Simulation summary

| Formula | Symmetry | System | Functional | Remark | Result |
|---|---|---|---|---|---|
| amorphous SiO2 with 4.1 OH per nm² | - | reaction O-H* + O-Si(nPr)Cl2* → (O)2Si(nPr)Cl* + HCl (later ligand exchange; following O-H* + Si(nPr)Cl3 → O-Si(nPr)Cl2* + HCl; the grafted Si is bonded to one O of the surface), 1.45 nm² cell | rev-vdW-DF2//r2SCAN+rVV10 | not checked against measurements; one patch of a glass that a learned potential made | reaction energy to the separated products 0.56 eV; ΔEr to the adsorbed product state, prior to desorption 0.28 eV; desorption energy of the gas-phase product 0.28 eV |
| Cu(111) (clean surface) | - | I atom (bonded to Hf, and to Cu of the surface; one of 2 alike) of intact adsorbed HfI4, coverage 1.14 per nm² | PBEsol ΔSCF on r2SCAN+rVV10 geometries | its lab check passed, but had no case like this | BE(I 3d5/2) relative to the Fermi edge with single-line experimental calibration 619.69 eV |
| β-Si3N4(0001) with surface densities of 6.0 nm⁻² for NH2 and 6.0 nm⁻² for NH | - | band of the Mo-N stretch of NH2 bonded to Mo (one mode per cell) at the reacting site after the step N-MoF5* + NH3 → N-MoF4(NH2)* + HF (earlier: MoF6 binds at N-H and loses F as HF; one surface proton had also moved), 1.5 nm² cell | r2SCAN+rVV10 | not checked against measurements; the product may have lower forms; less sure, as it couples to atoms that were held | infrared intensity per cell for polarization perpendicular to the surface 66 km/mol |
| gas-phase reaction HfEt(NMe2)3 → HfH(NMe2)3 + C2H4 | - | - | CCSD(T)//PBE0-D3(BJ) | not checked against measurements | ΔH^‡(298 K), single step 146.4 kJ mol⁻¹ |
| gas-phase dissociative ionization e⁻ + VMe2 → VMe + CH3⁺ + 2 e⁻ | - | - | r2SCAN-D4//ωB97X-D3(BJ) | not checked against measurements | thermodynamic threshold energy at 0 K 12.44 eV |
| gaseous Ba(C13H25N2)2 (C13H25N2 has SMILES CC(=CC(C)=NC(C)(C)C)[N-]C(C)(C)C) | - | from the crystal with space group P21/c, 4 formula units per primitive cell | rev-vdW-DF2 | - | μ 1.02 D; average Ba-N bond distance 2.654 Å; average Ba-C bond distance 3.167 Å |
| titanium cluster containing 5 atoms, supported on iridium(111) | - | unreacted with the surface | RPBE | the same calculation in r2SCAN+rVV10 missed its lab check | energy of the heaped or upright form less the flat-lying form 2.17 eV |
| Si dangling bond (back-bonded to two Ge and one Si) near the HfO2/SiO2/Si0.75Ge0.25(001) interface with Si0.75Ge0.25 strained to Si | - | 0.6 Å into the Si0.75Ge0.25 from interface 4, the lower (001) face of Si0.75Ge0.25 against SiO2, total charge 0, reaction: Si-H + NH3 → Si-NH2 + H2 | RPBE | one path at one site in one model; the bonds that change differ from those named; an end point may not be fully relaxed; the path dips below its end; not checked against measurements | final-state energy minus the summed energies of the separate neutral passivated site and gas-phase NH3 molecule 1.48 eV |
| ZnInGaO4 | R3m | Ta on In's site, ordered model, charge +2, no free-carrier scattering, 1e20 defects/cm³ | HSE06 (partly with r2SCAN force constants) + T-matrix and Boltzmann transport | the same calculation in r2SCAN missed its lab check on dopants that give free carriers; the defect's scattering is probably a little low; the real, disordered material conducts heat much less well | in-plane (⊥ c) lattice thermal conductivity at 300 K 22.0 W/(m·K); κph(300 K) along c 16.8 W/(m·K) |
| Br-loss channel forming PO⁻ in DEA to gaseous POBr | - | - | PBE0-D3(BJ)//ωB97X-D3(BJ) | not checked against measurements | thermodynamic threshold energy at 0 K 1.92 eV |
| fluorinated α-Al2O3(0001), θ(F) = 15.3 nm⁻² | - | reaction Al* + F* + Sn(acac)2(g) → Al(acac)* + SnF(acac)(g) at a top Al atom (originally bonded to 3 O and 3 F), 1.37 nm² cell | HSE06-D3(BJ)//r2SCAN+rVV10 | not checked against measurements | energy of reaction for ligand uptake 1.18 eV |
| reaction C3F3(g) → CF2(g) + C2F(g) | - | parent molecule: trifluoropropargyl radical | CCSD(T)//ωB97X-D3(BJ) | not checked against measurements | bond strength (BDE, 0 K) 3.94 eV |
| one Rh atom on free-standing monolayer 1H-MoSe2 with a vacancy of one Mo and three of its Se neighbours (cut from the upper face) | - | where it lands from below | r2SCAN+rVV10 | - | QB(Rh) -0.12 e; Hirshfeld magnetic moment of Rh 0.03 μB; net magnetic moment (spin) 1 μB; nearest-neighbor Rh–Se distance 2.39 Å; nearest-neighbor Rh–Mo distance 2.78 Å |
| O_i defect in amorphous In-Ga-Zn oxide, cation ratio In:Ga:Zn = 1:1:4 | - | at a site where it rests at charge 0 as a peroxide ion, with O bonded to Zn at 1.94 Å, Zn at 1.94 Å, In at 2.54 Å, and O bonded to In at 2.12 Å, Zn at 2.21 Å | DD-PBE0 | a learned potential made the glass; not checked against measurements, and a related check on crystals missed; a single hole may be bound too weakly; one site in one model; a lower form of another sort isn't counted | transition level ε(0/-) measured down from the CBM 0.88 eV; transition level ε(-/2-) measured down from the CBM 1.86 eV; transition level ε(0/-) measured from the VBM 2.37 eV; transition level ε(-/2-) measured from the VBM 1.38 eV |
| H-loss channel forming GeF⁻ in DEA to gaseous GeHF | - | - | B2GP-PLYP-D3(BJ)//ωB97X-D3(BJ) | not checked against measurements | thermodynamic threshold energy at 0 K 1.82 eV |
| reaction Ru(chd)(CO)3* + O* → Ru(CO)3* + cyclo[CH(O)CH2CH2CHCHCH]* on Ru(0001) | - | chd: 1,3-cyclohexadiene | rev-vdW-DF2 | this method puts whole depositions too far uphill | ΔrE for separately adsorbed species 0.28 eV |
| hydroxylated monoclinic HfO2(-111) (2.3 terminal OH nm⁻², 2.3 bridging OH nm⁻²) | - | etch step *Hf + *OH + HCl(g) + H2O(g) → *Hf-Cl + H2O(g) + H2O(g) (HCl turning OH into H2O, with H2O as the proton's relay), 1.31 nm² cell | HSE06-D3(BJ)//r2SCAN+rVV10 | not checked against measurements; a better way to the gas may need less | total desorption energy of both gaseous products 2.48 eV |
| magnesium-doped Hf0.5Zr0.5O2, antipolar orthorhombic phase (Pbca), 3.12% of cation sites doped, 1.56% of oxygen sites vacant as compensation | - | clamped to the polar phase's (001) plane at 0% biaxial strain, in its own lowest orientation, one quasi-random Zr16Hf15MgO63 cell | GGA-PBEsol | not checked against measurements | total energy difference with respect to the Pca2_1 ferroelectric film -9.6 meV per formula unit |
| a bilayer of α-In2Se3 (fourfold side up) on α-In2Se3 (fourfold side down) midway between AbBcA BaCcB and AbBcA CbAaC stacking | - | at +1% biaxial strain, sites lettered from the bottom, anions in capitals | HSE06-D3(BJ) on r2SCAN+rVV10 geometries | not checked against measurements; sensitive to the layer spacing, which this method didn't relax | stacking energy with respect to AbBcA BaCcB 36.06 meV per unit cell |
| the gas-phase reaction Rh(thd)3 → Rh(thd)2 + thd | - | thd: 2,2,6,6-tetramethyl-3,5-heptanedionato | ωB97M(2)//PBE0-D3(BJ) | not checked against measurements | bond-breaking enthalpy at 298 K 335.6 kJ mol⁻¹ |
| adsorbed acacH on Mo(111) | - | Hacac: acetylacetone (enol) | RPBE//rev-vdW-DF2 | the same calculation in rev-vdW-DF2 missed its lab check on binding energies | G_ads (harmonic), 10 Pa, 200 °C 0.68 eV; G_ads (harmonic), 10 Pa, 300 °C 0.99 eV; G_ads (harmonic), 10 Pa, 400 °C 1.29 eV |
| Co(CH2CHCH2)(CO)2 + Si2H6 → Co(CH2CHCH2)(SiH3)2(CO)2 (gas phase, oxidative addition) | - | - | transition-state theory with Eckart tunneling on ωB97M-V//ωB97X-D3(BJ) | this method missed its lab check on rates; may be far slower at low pressure | log₁₀ of the rate coefficient in cm³ molecule⁻¹ s⁻¹ at 100 °C in the high-pressure limit -19.4; log₁₀ of the rate coefficient in cm³ molecule⁻¹ s⁻¹ at 200 °C in the high-pressure limit -18.4; log₁₀ of the rate coefficient in cm³ molecule⁻¹ s⁻¹ at 300 °C in the high-pressure limit -17.7; log₁₀ of the rate coefficient in cm³ molecule⁻¹ s⁻¹ at 400 °C in the high-pressure limit -17.2 |
| pristine TiN(100) | - | MoO2Br2 adsorbed on a full inhibitor layer of aniline (bound by aniline → C6H6N* + ½ H2; 4.5 per nm²), less one molecule per cell,, 1.78 nm² cell | transition-state theory on r2SCAN+rVV10 | not checked against measurements; with estimated vibrations | Arrhenius activation energy of molecular desorption at 400 °C 3.85 eV; log10 of the frequency factor for molecular desorption in s⁻¹ at 400 °C 19.1; base-10 logarithm of the rate constant for desorption of the intact molecule in s⁻¹ at 250 °C -18.0; base-10 logarithm of the rate constant for desorption of the intact molecule in s⁻¹ at 400 °C -9.7; base-10 logarithm of the rate constant for desorption of the intact molecule in s⁻¹ at 550 °C -4.5 |
| Ge on In's site beside a vacancy of Se in free-standing monolayer InSe | - | - | r2SCAN+rVV10 | not checked against measurements | formation energy when neutral (from diamond-structure Ge, solid In and solid Se) 3.55 eV |
| gaseous Ca(allyl) | - | name: (allyl)calcium | ωB97X-D3(BJ) | - | minimum Ca–C distance between central atom and ligand 2.528 Å; longest centre–ligand distance r_max(Ca–C) 2.554 Å |
| polar Pca2₁ HfO2 containing Sc on 6.25% of cation sites together with compensating O-site vacancies on 1.56% of O sites | - | (001) film at -3% biaxial strain, one quasi-random Hf30Sc2O63 cell, uniform polarization reversal with the polar and spacer layers swapping roles | LDA | the same calculation in r2SCAN+rVV10 missed its lab check; real films switch at far lower fields | ideal coercive field from the steepest point of the switching energy profile, forward 14.6 MV/cm; theoretical intrinsic coercivity from the steepest slope of the polarization-reversal path, backward 13.7 MV/cm |
| antipolar o-ZrO2 (Pbca) containing 6.25% Y and 6.25% Gd on a cation basis plus compensating V_O on 3.12% of the O sublattice | - | stress-free, one quasi-random Zr28Y2Gd2O62 cell | HSE06 on r2SCAN+rVV10 geometries | not checked against measurements; 4f levels left out | calculated bandgap (counting any defect levels) 5.24 eV |
| In-Ga-Zn oxide (amorphous, 10:1:1 metal atomic ratio) | - | O atom (bonded to 2 In and 1 Ga; 2.78 Å from the defect) at an O vacancy holding two H (charge +2; as one H on metal and a hydroxyl; the missing O was bonded to 3 In and 1 Zn; nearest metals In at 1.9 Å, In at 2.3 Å, Zn at 2.6 Å, In at 2.8 Å and In at 3.4 Å) | r²SCAN | such values missed their lab check; a learned potential made the glass | NQCC C_Q for ¹⁷O 3.98 MHz; electric field gradient asymmetry parameter 0.46 |
| reactant complex (RC) for the abstraction RhCl(PF3)2(g) + SiH3(g) → Rh(PF3)2(g) + SiH3Cl(g) | - | doublet | PW6B95-D3(BJ)//ωB97X-D3(BJ) | not checked against measurements | H − H(separated reactants) at 298 K -180.3 kJ mol⁻¹ |
| In-Ga-Zn oxide (amorphous, 2:1:1 metal atomic ratio) | - | O atom (bonded to 2 In and 1 Ga; 2.78 Å from the defect) at interstitial H (charge -1; as a hydroxyl; nearest metals In at 2.8 Å, In at 2.8 Å, In at 2.9 Å, In at 3.0 Å and In at 3.1 Å) | HSE06 on r2SCAN geometries | such values missed their lab check; a learned potential made the glass; it may ionize in a larger cell; metals trap two of the electrons, and in HSE06 such forms are almost never as stable as charge +1; includes a lasting rearrangement of the glass | NQCC C_Q for ¹⁷O 5.79 MHz |
| 4H-carborundum | - | Cl dopant on a C site next to a H interstitial defect (Cl(C)–H(i)), 4H polytype, charge -1, spin 1/2, on the hexagonal site of C, about C1 symmetry, nucleus: Si with 4 C at 1.89 to 1.91 Å and 1 Si at 2.64 Å, 2.64 Å from the atom with the most spin | r2SCAN on HSE06 geometries | - | net unpaired spin inside the atomic Voronoi polyhedron 0.059 electrons |
| amorphous indium-gallium oxide (2:1 In:Ga) | - | In atom (neighbours O at 1.95, 2.03, 2.04 and 2.07 Å; nearest metal In at 3.12 Å; 4.68 Å from the defect) at an O vacancy (charge +1; the missing O was bonded to 2 In and 1 Ga; nearest metals Ga at 1.9 Å, In at 2.0 Å, In at 2.7 Å, In at 3.3 Å and In at 3.5 Å) | r²SCAN | not checked against measurements; a learned potential made the glass; it may ionize in a larger cell; this method's Ga and In couplings were 30 to 70% too small in two measured radicals; the isotropic part lacks core polarization; this form is never the stable one in HSE06 | isotropic ¹¹⁵In HFCC 59.5 MHz; ¹¹⁵In hyperfine interaction along the principal axis of weakest coupling 58.2 MHz; ¹¹⁵In hyperfine coupling tensor principal component (intermediate in magnitude) 58.9 MHz; strongest principal hyperfine coupling to the indium-115 nucleus 61.5 MHz |